DFT results

MoTeO2F6 (space group Cm) was studied in r2SCAN+rVV10, where its density equals 4.07 g/cm³, its energy above competing phases equals 29 meV/atom and its cohesive energy equals 4.28 eV/atom.